Relaxed structures from a DFT study of an As vacancy near the interface of Al2O3 on As-terminated GaAs(001)

They can include metastable forms and reference structures, such as a clean host or a free molecule. Learned potentials proposed many of the starting structures, and made any amorphous part.

A periodic cell (Al56As55Ga48H4O78, charge -1), relaxed in r2SCAN:
241
Lattice="11.3358 0 0 0 11.3358 0 -0.0883 -0.3394 31.3893" pbc="T T T"
As 9.556 3.454 0.23
As 3.654 3.546 0.292
As 1.158 6.558 0.328
As 0.851 0.418 0.424
As 7.511 7.338 0.383
H 0.097 5.492 0.547
As 10.299 10.03 0.591
As 4.845 10.155 0.774
As 6.567 0.577 0.977
Ga 8.526 5.322 1.525
Ga 11.142 2.514 1.762
Ga 5.395 2.7 1.799
Ga 2.728 5.276 1.754
Ga 0.026 8.075 1.865
Ga 2.754 11.038 1.933
Ga 5.88 8.213 1.975
Ga 8.557 10.9 2.174
As 7.058 3.976 3.103
As 4.257 6.734 3.133
As 1.324 3.86 3.214
As 9.818 6.704 3.191
As 4.146 1.18 3.324
As 1.435 9.496 3.286
As 9.893 1.142 3.392
As 7.123 9.538 3.608
Ga 5.661 5.336 4.633
Ga 11.25 5.305 4.609
Ga 2.731 2.54 4.731
Ga 8.384 2.569 4.709
Ga 2.872 8.089 4.657
Ga -0.014 10.952 4.69
Ga 5.622 11.14 4.823
Ga 8.507 7.961 4.881
As 1.348 6.728 6.009
As 1.414 1.015 6.088
As 9.879 3.917 6.096
As 4.191 3.967 6.064
As 4.25 9.541 6.082
As 9.89 9.566 6.113
As 6.958 1.319 6.281
As 7.106 6.481 6.293
Ga -0.015 2.446 7.431
Ga 2.742 5.355 7.444
Ga -0.017 8.14 7.475
Ga 5.678 8.099 7.479
Ga 2.831 10.953 7.508
Ga 8.435 11.05 7.466
Ga 5.538 2.915 7.884
Ga 8.523 4.91 7.928
As 4.202 1.089 8.889
As 9.887 1.098 8.865
As 1.373 3.884 8.875
As 4.197 6.721 8.856
As 9.917 6.724 8.883
As 1.395 9.535 8.888
As 7.06 9.572 8.876
Ga 8.532 2.923 9.892
Ga 5.55 4.895 9.854
Ga 2.75 2.432 10.319
Ga 0.007 5.352 10.301
Ga 8.439 8.08 10.278
Ga 2.84 8.158 10.324
Ga 11.259 10.934 10.277
Ga 5.697 11.079 10.276
As 7.179 1.277 11.512
As 6.975 6.518 11.503
As 1.347 0.981 11.685
As 4.196 3.902 11.658
As 9.867 3.973 11.681
As 1.413 6.738 11.722
As 9.822 9.532 11.692
As 4.279 9.617 11.659
Ga 5.699 8.105 12.938
Ga 11.224 2.43 12.978
Ga 5.708 2.547 13.006
Ga 2.815 5.314 13.129
Ga 8.405 5.333 13.14
Ga 11.237 8.092 13.087
Ga 2.844 10.976 13.116
Ga 8.468 11.068 13.059
As 4.284 1.177 14.424
As 1.353 3.757 14.386
As 1.373 9.482 14.436
As 9.92 1.088 14.504
As 4.302 6.802 14.466
As 7.04 9.533 14.462
As 7.023 3.878 14.627
As 9.873 6.71 14.608
Ga 5.664 11.085 15.824
Ga 2.809 2.482 15.926
Ga 11.21 5.021 15.852
Ga 2.827 8.161 15.882
Ga 0.1 10.978 15.86
Ga 8.505 2.428 16.038
Ga 5.488 5.29 15.98
Ga 8.526 8.245 16.027
As 1.912 6.042 16.974
As 9.572 10.138 17.106
As 3.702 10.188 17.11
As 1.856 0.61 17.352
As 3.698 4.322 17.395
As 7.033 0.977 17.501
As 10.107 3.58 17.464
As 7.045 6.699 17.454
H 5.909 2.038 17.68
H 1.429 6.262 18.399
Al 8.693 5.214 18.542
Al 10.047 9.844 19.369
Al 4.251 10.268 19.454
O 9.742 6.112 19.643
Al 6.399 7.395 19.675
O 10.909 8.331 19.927
O 5.079 8.74 19.983
O 5.307 0.295 20.073
O 8.188 4.343 20.123
O 8.428 10.142 20.102
O 2.589 10.311 20.145
Al 7.273 0.13 20.24
O 2.734 1.993 20.243
O 2.254 7.503 20.193
Al 1.494 0.567 20.381
O 5.484 3.259 20.417
O 5.137 6.264 20.435
Al 1.204 9.076 20.352
O 0.076 10.651 20.374
O 8.251 1.607 20.552
Al 4.45 1.803 20.557
O 0.268 1.956 20.608
O 0.362 4.633 20.59
Al 1.561 5.917 20.724
Al 3.956 7.566 20.679
Al 7.251 3.08 20.806
O 2.853 4.684 20.777
O 7.743 7.751 20.754
Al 1.541 3.271 20.907
Al 9.89 4.757 20.878
Al 9.59 7.422 20.865
Al 4.598 4.71 21.128
Al 9.984 1.656 21.272
Al 7.875 9.236 21.832
O 9.698 3.273 22.047
O 9.727 6.06 22.121
O 9.605 8.882 22.118
O 1.076 9.054 22.132
O 7.199 10.915 22.091
O 1.816 0.604 22.254
O 4.418 1.714 22.334
Al 10.932 10.095 22.348
O 3.778 7.725 22.416
O 10.135 0.37 22.458
O 1.358 6.372 22.452
O 7.017 2.944 22.59
O 1.5 3.446 22.857
O 4.839 4.548 22.855
Al 3.442 0.391 23.013
Al 2.083 7.917 22.987
O 4.176 10.243 22.953
O 6.696 8.512 23.158
Al 4.955 8.797 23.259
Al 5.455 2.632 23.442
Al 8.583 3.081 23.413
Al 1.384 1.792 23.518
Al 1.336 5.072 23.648
Al 7.501 0.225 23.724
Al 9.541 5.967 23.842
O 8.645 1.543 24.188
O 11.176 10.273 24.16
O 6.013 0.948 24.358
O 8.527 4.534 24.37
Al 10.042 0.378 24.474
O 2.765 1.144 24.484
O -0.009 1.716 24.516
O 8.764 7.402 24.456
O 8.637 10.412 24.546
Al 4.611 5.073 24.602
O 11.125 5.439 24.56
O 2.749 5.606 24.591
O 2.064 8.476 24.647
Al 6.754 7.669 24.824
O 4.931 8.227 24.931
O 4.984 3.339 24.959
O 6.316 5.937 25.037
Al 9.126 8.899 25.345
Al 0.777 9.505 25.381
Al 3.483 9.001 25.796
Al 7.547 4.911 25.86
O 4.255 10.593 25.941
Al 5.608 0.375 25.997
Al 2.857 0.548 26.178
Al -0.018 1.974 26.271
Al 10.841 5.097 26.345
O 7.586 8.512 26.278
O 10.732 8.762 26.3
Al 2.708 6.029 26.393
O 1.913 10.343 26.363
O 10.31 0.516 26.482
O 4.147 5.056 26.479
Al 4.754 3.406 26.743
O 10.623 3.459 26.671
O 9.052 5.638 26.652
O 4.446 1.52 26.831
O 1.669 1.839 26.828
O 6.977 0.066 26.938
O 6.586 3.861 26.982
O 1.089 5.627 26.977
O 3.146 7.689 26.965
Al 7.73 8.396 28.012
Al 11.121 8.729 28.12
Al 10.303 0.374 28.263
O 3.834 3.186 28.416
Al 8.874 5.626 28.435
O 7.462 6.731 28.538
Al 1.596 2.335 28.573
O 9.417 8.638 28.635
Al 6.925 0.149 28.657
O 1.024 7.634 28.693
O 0.192 10.4 28.665
Al 4.427 1.426 28.757
O 11.105 1.862 28.774
Al 6.819 3.579 28.765
Al 2.951 7.719 28.767
O 8.497 3.996 28.938
O 10.542 5.46 28.896
Al 1.026 5.74 28.924
O 5.118 -0.222 29.016
O 6.24 1.933 28.997
O 8.789 0.039 29.113
O 2.624 0.928 29.084
O 2.897 5.901 29.053
O 1.074 3.892 29.219
O 7.106 9.542 29.229
O 4.838 7.8 29.303
Al 10.528 3.583 29.426
O 5.678 4.883 29.421
O 2.929 9.444 29.388
Al 3.913 4.503 29.64
Al 1.74 10.767 29.599
Al 6.12 6.589 29.78
Al 4.748 9.559 29.765
Al 8.796 9.762 29.973
H 6.907 0.349 30.913

A periodic cell (Al56As55Ga48H4O78, charge -4, net moment 1 μB), relaxed in r2SCAN:
241
Lattice="11.3358 0 0 0 11.3358 0 -0.0883 -0.3394 31.3893" pbc="T T T"
As 9.607 3.423 0.06
As 1.645 1.128 0.235
As 3.783 3.73 0.335
As 1.057 6.553 0.255
As 7.465 7.205 0.349
H 0.008 5.485 0.506
As 10.237 10.162 0.498
As 4.898 10.157 0.745
As 6.572 0.621 0.925
Ga 8.537 5.229 1.436
Ga 11.23 2.38 1.536
Ga 2.657 5.346 1.74
Ga 11.197 8.203 1.667
Ga 5.442 2.717 1.813
Ga 2.851 11.165 1.836
Ga 5.892 8.193 1.92
Ga 8.552 10.899 2.058
As 7.105 3.974 3.106
As 9.835 6.7 3.104
As 4.21 6.784 3.096
As 1.414 9.576 3.11
As 1.24 3.862 3.153
As 4.195 1.208 3.343
As 9.896 1.173 3.291
As 7.117 9.58 3.515
Ga 5.633 5.357 4.545
Ga 11.203 5.308 4.605
Ga 2.811 8.178 4.56
Ga -0.002 11 4.581
Ga 2.695 2.581 4.659
Ga 8.449 2.579 4.693
Ga 8.551 8.052 4.716
Ga 5.647 11.137 4.783
As 4.213 3.94 6.007
As 1.373 6.738 5.966
As 4.194 9.605 6.029
As 1.355 1.079 6.07
As 7.053 6.69 6.074
As 9.945 9.579 6.054
As 7.028 1.255 6.229
As 9.753 4.013 6.205
Ga 2.817 5.373 7.397
Ga 0.026 8.149 7.439
Ga 5.622 8.159 7.404
Ga 8.457 10.989 7.45
Ga 11.287 2.546 7.453
Ga 2.789 10.985 7.472
Ga 5.577 2.743 7.753
Ga 8.248 5.335 7.826
As 4.366 6.617 8.829
As 4.205 1.035 8.877
As 9.963 1.01 8.875
As 1.456 3.882 8.866
As 9.953 6.777 8.874
As 1.481 9.473 8.882
As 7.097 9.516 8.872
Ga 6.141 4.769 9.317
Ga 0.029 5.321 10.232
Ga 5.666 10.955 10.239
Ga 2.943 8.04 10.304
Ga 0.065 10.877 10.315
Ga 2.883 2.47 10.35
Ga 8.511 8.083 10.352
Ga 8.735 2.223 10.556
As 4.462 3.965 11.492
As 7.051 6.521 11.544
As 1.451 0.989 11.709
As 9.916 3.957 11.723
As 1.453 6.668 11.716
As 4.3 9.54 11.708
As 9.934 9.519 11.741
As 7.054 1.005 11.771
Ga -0.02 2.401 13.042
Ga 2.957 5.221 13.026
Ga 5.791 8.063 12.98
Ga 5.632 2.555 13.101
Ga 0.018 8.078 13.143
Ga 8.434 5.349 13.197
Ga 2.892 10.943 13.187
Ga 8.552 10.923 13.202
As 1.463 3.749 14.397
As 4.349 6.728 14.445
As 9.966 1.058 14.547
As 7.106 9.449 14.546
As 4.304 1.117 14.565
As 9.962 6.676 14.648
As 1.448 9.463 14.555
As 7.074 3.845 14.665
Ga -0.031 5.001 15.879
Ga 2.977 8.102 15.941
Ga 5.738 10.973 15.929
Ga 5.524 5.255 16
Ga 0.14 10.997 15.967
Ga 2.773 2.438 16.052
Ga 8.562 2.415 16.085
Ga 8.578 8.165 16.092
As 1.993 6.01 17.019
As 9.599 10.078 17.141
As 3.894 9.998 17.153
As 3.764 4.29 17.444
As 1.517 0.906 17.528
As 7.086 0.968 17.547
As 10.135 3.61 17.501
As 7.044 6.686 17.511
H 5.963 2.028 17.714
H 1.507 6.233 18.446
Al 8.7 5.224 18.583
Al 10.043 9.838 19.412
Al 4.259 10.235 19.468
O 9.732 6.121 19.705
Al 6.393 7.409 19.729
O 10.914 8.332 19.982
O 5.294 0.294 20.085
O 5.1 8.748 20.13
O 8.415 10.138 20.128
Al 7.264 0.137 20.229
O 8.18 4.344 20.158
O 2.576 10.329 20.151
Al 1.454 0.607 20.341
O 2.716 2.022 20.291
O 2.243 7.509 20.258
O 5.468 3.243 20.435
Al 1.205 9.1 20.399
O 0.05 10.664 20.425
O 5.122 6.257 20.453
O 8.245 1.611 20.574
Al 4.427 1.786 20.581
O 0.237 1.991 20.646
O 0.343 4.646 20.652
Al 3.949 7.558 20.738
Al 7.235 3.075 20.823
O 2.826 4.699 20.824
Al 1.536 5.929 20.791
O 7.748 7.749 20.803
Al 9.874 4.767 20.935
Al 9.594 7.431 20.931
Al 1.519 3.28 20.977
Al 4.579 4.7 21.127
Al 9.967 1.671 21.304
Al 7.866 9.256 21.853
O 9.673 3.282 22.086
O 7.191 10.932 22.106
O 9.728 6.066 22.187
O 9.602 8.915 22.155
O 1.07 9.075 22.177
O 1.745 0.643 22.287
O 4.379 1.696 22.357
Al 10.932 10.143 22.385
O 10.112 0.407 22.506
O 1.313 6.38 22.52
O 3.756 7.711 22.473
O 6.993 2.92 22.603
O 4.832 4.555 22.846
O 1.468 3.457 22.925
Al 3.363 0.398 23.037
Al 2.06 7.923 23.034
O 4.105 10.25 22.975
O 6.667 8.542 23.17
Al 4.925 8.826 23.274
Al 8.552 3.072 23.437
Al 5.433 2.6 23.451
Al 1.324 1.802 23.607
Al 7.498 0.226 23.741
Al 1.295 5.079 23.731
Al 9.528 5.954 23.915
O 8.611 1.553 24.241
O 11.185 10.334 24.194
O 5.996 0.94 24.357
O 8.477 4.531 24.37
O 2.716 1.116 24.53
O 8.737 7.413 24.457
Al 10.026 0.411 24.558
O 11.261 1.803 24.622
Al 4.583 5.075 24.583
O 2.75 5.626 24.606
O 8.632 10.416 24.565
O 11.085 5.401 24.667
O 2.032 8.488 24.687
Al 6.717 7.689 24.826
O 4.927 3.339 24.935
O 6.269 5.954 25.014
O 4.912 8.276 24.95
Al 9.096 8.897 25.364
Al 0.748 9.523 25.415
Al 7.491 4.921 25.839
Al 3.453 9.034 25.828
Al 5.59 0.378 25.995
O 4.224 10.618 26.001
Al 2.814 0.578 26.276
O 7.543 8.523 26.27
O 10.702 8.758 26.309
Al -0.071 2.002 26.425
Al 2.728 6.038 26.419
O 1.883 10.357 26.392
O 10.278 0.497 26.507
O 4.156 5.054 26.486
Al 10.803 5.147 26.528
O 8.961 5.669 26.608
Al 4.733 3.403 26.722
O 4.477 1.562 26.812
O 1.672 1.978 26.763
O 6.969 0.057 26.917
O 10.537 3.488 26.928
O 6.565 3.824 26.923
O 1.129 5.613 26.967
O 3.157 7.698 26.972
Al 7.673 8.396 28.002
Al 11.085 8.697 28.156
Al 10.302 0.288 28.298
O 3.726 3.154 28.443
Al 8.813 5.685 28.397
Al 1.726 2.366 28.546
O 7.387 6.736 28.505
Al 6.931 0.136 28.641
O 10.536 5.539 28.628
O 9.361 8.602 28.617
O 2.674 0.804 28.745
Al 4.441 1.397 28.709
O 11.174 1.775 28.657
Al 6.82 3.572 28.708
O 1.028 7.631 28.683
O 0.188 10.347 28.694
Al 2.954 7.725 28.775
O 8.48 4.038 28.857
Al 1.03 5.747 28.945
O 5.138 -0.222 29.004
O 6.233 1.94 28.951
O 2.897 5.9 29.029
O 8.755 -0.018 29.093
Al 10.507 3.526 29.108
O 1.028 3.891 29.132
O 7.031 9.516 29.214
O 5.66 4.851 29.294
O 4.826 7.777 29.292
O 2.955 9.434 29.384
Al 3.917 4.522 29.635
Al 1.766 10.772 29.601
Al 4.787 9.544 29.746
Al 6.069 6.541 29.776
Al 8.712 9.693 30.026
H 6.884 0.444 30.859

A periodic cell (Al56As55Ga48H4O78, charge -3), relaxed in r2SCAN:
241
Lattice="11.3358 0 0 0 11.3358 0 -0.0883 -0.3394 31.3893" pbc="T T T"
As 9.586 3.49 0.054
As 3.626 3.551 0.256
As 1.095 6.552 0.258
As 7.52 7.338 0.304
As 0.853 0.436 0.384
H 0.027 5.497 0.488
As 10.303 10.049 0.556
As 4.832 10.181 0.738
As 6.542 0.621 0.909
Ga 8.543 5.306 1.443
Ga 11.117 2.555 1.66
Ga 2.679 5.293 1.705
Ga 5.358 2.706 1.785
Ga 0.013 8.089 1.829
Ga 5.869 8.202 1.893
Ga 2.731 11.049 1.909
Ga 8.55 10.973 2.091
As 7.05 3.991 3.036
As 9.814 6.707 3.136
As 4.213 6.756 3.058
As 1.272 3.879 3.154
As 4.095 1.197 3.299
As 9.9 1.189 3.323
As 1.414 9.508 3.262
As 7.116 9.576 3.453
Ga 5.621 5.348 4.556
Ga 11.229 5.31 4.611
Ga 2.661 2.573 4.705
Ga 8.383 2.592 4.665
Ga 2.84 8.092 4.654
Ga 8.511 8.084 4.743
Ga 11.307 10.994 4.679
Ga 5.584 11.072 4.713
As 4.151 3.974 6
As 1.359 6.704 6.022
As 1.333 1.083 6.115
As 6.989 1.162 6.104
As 9.802 3.981 6.103
As 6.996 6.743 6.053
As 4.184 9.586 6.057
As 9.901 9.577 6.094
Ga 11.23 2.51 7.521
Ga 5.524 2.61 7.535
Ga 2.825 5.403 7.524
Ga -0.005 8.146 7.49
Ga 5.542 8.122 7.517
Ga 2.768 10.979 7.525
Ga 8.436 11.013 7.505
Ga 8.352 5.373 7.59
As 4.192 1.061 8.89
Ga 7.061 3.838 8.908
As 1.404 3.883 8.89
As 9.898 6.766 8.886
As 1.402 9.515 8.916
As 7.053 9.529 8.891
As 9.83 1.093 8.961
As 4.382 6.569 8.977
Ga 11.288 5.289 10.286
Ga 2.898 8.04 10.254
Ga 11.291 10.931 10.313
Ga 5.665 10.996 10.296
Ga 2.874 2.522 10.392
Ga 8.375 2.533 10.44
Ga 8.424 8.063 10.387
As 4.441 4.046 11.518
As 6.97 6.501 11.592
As 1.411 1.002 11.691
As 1.421 6.658 11.709
As 4.263 9.533 11.691
As 7.077 1 11.827
As 9.886 3.92 11.785
As 9.868 9.516 11.752
Ga 11.294 2.414 13.045
Ga 5.622 2.573 13.05
Ga 5.767 8.08 12.996
Ga 2.899 5.184 13.05
Ga 11.288 8.032 13.101
Ga 2.863 10.947 13.128
Ga 8.431 5.371 13.201
Ga 8.49 10.914 13.243
As 4.279 1.145 14.498
As 1.414 3.735 14.454
As 4.294 6.751 14.474
As 1.393 9.453 14.473
As 9.956 1.059 14.563
As 7.031 9.455 14.62
As 7.046 3.848 14.667
As 9.936 6.683 14.689
Ga 11.264 4.994 15.914
Ga 2.847 8.11 15.902
Ga 0.118 10.943 15.904
Ga 5.668 11.063 15.9
Ga 2.827 2.447 16.002
Ga 5.491 5.25 15.987
Ga 8.537 2.422 16.078
Ga 8.551 8.177 16.107
As 1.961 5.988 17.071
As 9.585 10.105 17.147
As 3.699 10.144 17.168
As 1.857 0.566 17.428
As 10.117 3.575 17.533
As 3.752 4.278 17.467
As 7.038 6.669 17.508
As 7.056 0.962 17.567
H 5.947 2.03 17.784
H 1.458 6.159 18.513
Al 8.698 5.222 18.58
Al 10.061 9.836 19.396
Al 4.252 10.265 19.49
O 9.738 6.129 19.691
Al 6.419 7.397 19.712
O 10.928 8.332 19.985
O 5.099 8.751 20.045
O 5.297 0.298 20.096
O 8.444 10.148 20.137
Al 7.287 0.149 20.19
O 8.181 4.365 20.174
O 2.264 7.53 20.243
O 2.599 10.325 20.209
O 2.729 2.016 20.268
Al 1.486 0.588 20.355
O 5.482 3.256 20.427
Al 1.216 9.094 20.399
O 0.072 10.661 20.419
O 5.142 6.27 20.463
O 8.265 1.621 20.562
Al 4.443 1.804 20.559
O 0.262 1.977 20.6
O 0.354 4.644 20.627
Al 1.547 5.936 20.724
Al 3.967 7.572 20.711
Al 7.246 3.079 20.808
O 2.841 4.702 20.802
O 7.758 7.763 20.8
Al 1.534 3.286 20.928
Al 9.886 4.771 20.912
Al 9.602 7.434 20.92
Al 4.591 4.709 21.115
Al 9.988 1.677 21.271
Al 7.888 9.276 21.835
O 9.705 3.283 22.071
O 7.202 10.946 22.096
O 9.742 6.067 22.172
O 9.616 8.919 22.162
O 1.08 9.076 22.178
O 1.766 0.637 22.269
O 4.398 1.71 22.339
O 3.782 7.731 22.449
Al 10.946 10.146 22.367
O 10.146 0.424 22.494
O 1.333 6.384 22.473
O 7.009 2.926 22.593
O 4.841 4.544 22.841
O 1.481 3.46 22.883
Al 3.392 0.407 23.004
Al 2.081 7.919 23.006
O 4.13 10.258 23
O 6.691 8.552 23.167
Al 4.95 8.829 23.266
Al 5.443 2.624 23.435
Al 8.571 3.08 23.411
Al 1.34 1.813 23.555
Al 7.508 0.245 23.723
Al 1.307 5.082 23.672
Al 9.538 5.953 23.892
O 8.634 1.566 24.226
O 11.204 10.347 24.182
O 6.015 0.959 24.363
O 8.495 4.527 24.366
Al 10.044 0.426 24.517
O 2.739 1.151 24.488
O 8.751 7.407 24.455
O -0.036 1.812 24.599
Al 4.596 5.077 24.573
O 11.105 5.399 24.636
O 2.752 5.627 24.573
O 8.651 10.437 24.551
O 2.057 8.483 24.668
Al 6.745 7.686 24.811
O 4.944 3.34 24.94
O 4.932 8.255 24.939
O 6.288 5.951 25.009
Al 9.117 8.912 25.326
Al 0.779 9.529 25.385
Al 7.502 4.914 25.834
Al 3.486 9.025 25.796
Al 5.614 0.391 25.998
O 4.256 10.614 25.959
Al 2.855 0.569 26.179
O 7.571 8.547 26.253
O 10.725 8.768 26.281
Al -0.028 2.006 26.38
Al 2.724 6.055 26.369
O 1.914 10.364 26.371
O 10.296 0.532 26.497
O 4.147 5.067 26.467
Al 10.823 5.141 26.476
O 8.99 5.653 26.602
Al 4.723 3.411 26.72
O 4.454 1.541 26.829
O 1.699 1.89 26.812
O 6.988 0.09 26.936
O 10.604 3.489 26.92
O 6.551 3.855 26.95
O 1.132 5.637 26.959
O 3.163 7.705 26.956
Al 7.703 8.431 27.982
Al 11.107 8.714 28.106
Al 10.318 0.339 28.273
O 3.752 3.186 28.405
Al 8.827 5.689 28.385
O 7.406 6.763 28.47
Al 1.706 2.382 28.561
O 9.396 8.627 28.609
O 0.192 10.37 28.649
Al 6.931 0.157 28.656
O 11.186 1.804 28.712
Al 6.804 3.6 28.732
O 10.542 5.536 28.664
O 1.034 7.648 28.668
Al 4.431 1.428 28.752
Al 2.956 7.736 28.752
O 8.474 4.05 28.859
Al 1.038 5.769 28.922
O 5.125 -0.213 28.986
O 6.225 1.96 28.979
O 8.794 0.03 29.11
O 2.648 0.914 29.053
Al 10.526 3.563 29.121
O 1.051 3.919 29.14
O 2.906 5.923 29.058
O 7.094 9.561 29.209
O 4.83 7.822 29.274
O 5.654 4.891 29.373
O 2.927 9.457 29.362
Al 3.898 4.514 29.635
Al 1.736 10.774 29.579
Al 6.096 6.601 29.74
Al 4.739 9.577 29.746
Al 8.78 9.742 29.976
H 6.83 0.444 30.835

A periodic cell (Al56As55Ga48H4O78, charge -3), relaxed in r2SCAN:
241
Lattice="11.3358 0 0 0 11.3358 0 -0.0883 -0.3394 31.3893" pbc="T T T"
As 9.65 3.433 0.044
As 3.693 3.485 0.243
As 1.154 6.488 0.264
As 7.578 7.276 0.285
As 0.906 0.375 0.384
H 0.092 5.428 0.498
As 10.36 9.984 0.543
As 4.889 10.113 0.742
As 6.607 0.548 0.917
Ga 8.606 5.241 1.431
Ga 11.186 2.489 1.649
Ga 2.75 5.224 1.7
Ga 5.425 2.64 1.779
Ga 0.07 8.028 1.827
Ga 5.932 8.127 1.883
Ga 2.79 10.987 1.904
Ga 8.617 10.891 2.098
As 7.103 3.94 3.031
As 1.368 3.803 3.149
As 9.881 6.632 3.13
As 4.279 6.687 3.065
As 4.166 1.125 3.295
As 9.965 1.125 3.308
As 1.478 9.443 3.256
As 7.184 9.474 3.451
Ga 8.444 2.535 4.64
Ga -0.008 5.243 4.58
Ga 5.681 5.286 4.577
Ga 2.763 2.51 4.726
Ga 2.906 8.03 4.652
Ga 0.037 10.932 4.669
Ga 5.652 10.977 4.687
Ga 8.576 7.983 4.76
As 7.084 1.042 6.039
As 9.935 3.885 6.036
As 1.44 6.636 6.029
As 1.417 1.013 6.097
As 4.281 3.879 6.066
As 7.09 6.615 6.112
As 4.255 9.508 6.068
As 9.973 9.496 6.067
Ga 5.726 2.443 7.548
Ga 11.252 2.367 7.518
Ga 2.843 5.263 7.524
Ga 0.058 8.1 7.483
Ga 5.684 8.101 7.514
Ga 2.831 10.931 7.525
Ga 8.575 10.989 7.491
Ga 8.558 5.205 7.58
As 4.23 1.038 8.891
As 1.345 3.868 8.891
Ga 7.02 3.948 8.913
As 4.258 6.694 8.949
As 9.942 6.745 8.883
As 1.391 9.537 8.912
As 7.07 9.586 8.884
As 9.709 1.197 8.977
Ga 11.201 11.022 10.214
Ga 2.796 2.474 10.305
Ga 2.806 8.132 10.345
Ga 8.473 8.141 10.296
Ga 11.212 5.245 10.377
Ga 5.707 5.267 10.43
Ga 5.719 11.074 10.379
As 9.587 3.828 11.534
As 7.209 1.26 11.584
As 1.322 1.048 11.675
As 1.35 6.693 11.727
As 4.221 9.62 11.698
As 9.834 9.589 11.732
As 4.175 3.925 11.775
As 7.067 6.777 11.809
Ga 11.108 2.525 12.912
Ga 5.704 2.488 13.053
Ga 11.22 8.098 13.099
Ga 5.646 8.248 13.115
Ga 2.789 11.02 13.122
Ga 8.377 11.068 13.115
Ga 2.731 5.291 13.193
Ga 8.502 5.291 13.187
As 1.26 3.752 14.441
As 9.902 1.105 14.51
As 4.224 1.195 14.495
As 4.244 6.804 14.523
As 1.343 9.502 14.469
As 7.005 9.59 14.625
As 7.005 3.886 14.667
As 9.879 6.73 14.683
Ga 11.18 5.039 15.931
Ga 2.779 8.168 15.927
Ga 0.063 11.007 15.877
Ga 5.607 11.134 15.919
Ga 2.742 2.495 15.973
Ga 5.454 5.279 16.007
Ga 8.503 2.446 16.058
Ga 8.504 8.246 16.088
As 1.885 6.035 17.064
As 9.557 10.155 17.149
As 3.649 10.192 17.172
As 1.803 0.61 17.426
As 3.672 4.317 17.446
As 10.072 3.588 17.538
As 7.02 6.697 17.503
As 7.018 1.011 17.577
H 5.923 2.09 17.813
H 1.393 6.202 18.507
Al 8.67 5.234 18.589
Al 10.051 9.845 19.392
Al 4.236 10.27 19.49
O 9.729 6.131 19.692
Al 6.408 7.403 19.713
O 10.915 8.337 19.975
O 5.081 8.753 20.036
O 5.288 0.295 20.101
O 8.431 10.149 20.133
Al 7.279 0.154 20.19
O 8.163 4.378 20.189
O 2.252 7.525 20.245
O 2.583 10.327 20.208
O 2.725 2.013 20.274
Al 1.476 0.589 20.358
O 5.475 3.257 20.432
Al 1.203 9.093 20.398
O 0.06 10.663 20.425
O 5.135 6.271 20.463
O 8.263 1.623 20.564
Al 4.439 1.803 20.564
O 0.258 1.978 20.604
O 0.35 4.643 20.631
Al 1.544 5.932 20.739
Al 3.957 7.57 20.708
Al 7.241 3.08 20.814
O 2.839 4.701 20.811
O 7.75 7.765 20.799
Al 1.531 3.284 20.935
Al 9.88 4.773 20.912
Al 9.595 7.437 20.92
Al 4.59 4.71 21.125
Al 9.985 1.676 21.276
Al 7.883 9.278 21.833
O 9.701 3.283 22.071
O 7.202 10.947 22.099
O 9.746 6.069 22.174
O 9.61 8.921 22.159
O 1.072 9.07 22.177
O 1.762 0.634 22.275
O 4.399 1.7 22.344
O 3.779 7.727 22.447
Al 10.942 10.146 22.369
O 10.145 0.426 22.502
O 1.335 6.378 22.486
O 7.01 2.914 22.598
O 4.848 4.543 22.847
O 1.482 3.453 22.889
Al 3.389 0.397 23.003
Al 2.08 7.918 23.006
O 4.127 10.248 23.006
O 6.693 8.548 23.168
Al 4.952 8.819 23.268
Al 5.449 2.602 23.443
Al 8.573 3.074 23.415
Al 1.343 1.807 23.567
Al 7.519 0.239 23.727
Al 1.317 5.074 23.683
Al 9.549 5.945 23.894
O 8.64 1.563 24.236
O 11.208 10.341 24.185
O 6.024 0.945 24.37
O 8.503 4.522 24.368
Al 10.051 0.422 24.53
O 2.747 1.138 24.491
O 8.76 7.399 24.456
O -0.028 1.806 24.618
Al 4.608 5.065 24.578
O 11.113 5.386 24.644
O 2.764 5.612 24.581
O 8.658 10.43 24.555
O 2.062 8.474 24.669
Al 6.752 7.677 24.81
O 4.95 3.326 24.941
O 4.937 8.241 24.938
O 6.299 5.942 25.015
Al 9.127 8.903 25.326
Al 0.786 9.523 25.387
Al 7.515 4.906 25.839
Al 3.493 9.011 25.8
Al 5.632 0.37 26.006
O 4.271 10.597 25.967
Al 2.874 0.554 26.181
O 7.58 8.536 26.252
O 10.738 8.752 26.282
Al -0.012 1.984 26.406
Al 2.74 6.036 26.375
O 1.927 10.352 26.372
O 10.309 0.509 26.501
O 4.164 5.049 26.474
Al 10.837 5.126 26.485
O 9.007 5.635 26.608
Al 4.739 3.392 26.721
O 4.478 1.523 26.835
O 1.724 1.88 26.807
O 7.007 0.066 26.944
O 10.618 3.473 26.943
O 6.569 3.834 26.948
O 1.15 5.615 26.963
O 3.177 7.687 26.958
Al 7.72 8.405 27.979
Al 11.127 8.682 28.108
Al 10.341 0.304 28.276
O 3.759 3.16 28.406
Al 8.848 5.669 28.393
O 7.42 6.736 28.458
Al 1.751 2.366 28.556
O 9.414 8.593 28.607
O 0.217 10.338 28.647
Al 6.957 0.132 28.664
O 11.217 1.771 28.691
Al 6.829 3.576 28.728
O 10.565 5.518 28.664
O 1.057 7.622 28.677
Al 4.458 1.403 28.761
Al 2.983 7.709 28.755
O 8.495 4.03 28.866
Al 1.061 5.742 28.928
O 5.153 -0.235 29
O 2.674 0.883 29.041
O 6.25 1.937 28.982
O 8.82 -0.008 29.115
Al 10.554 3.533 29.096
O 1.076 3.892 29.135
O 2.932 5.896 29.058
O 7.112 9.528 29.213
O 4.858 7.787 29.274
O 5.674 4.862 29.366
O 2.964 9.429 29.36
Al 3.922 4.486 29.637
Al 1.767 10.741 29.568
Al 6.124 6.568 29.735
Al 4.78 9.544 29.746
Al 8.802 9.702 29.981
H 6.901 0.367 30.842
